We ran rev-vdW-DF2//r²SCAN+rVV10 on the ligand transfer F* + AlCl(CH3)2 → Cl* + AlF(CH3)2, which hands Cl to a top Zr atom (originally bonded to 6 F) on β-ZrF4(100) (1.54 nm² cell) (remark: not checked against measurements) and found that its energy of the most stable bound state found, relative to the separated reactants is -1.62 eV and its ΔE (most strongly bound state found → separated products) is 1.65 eV.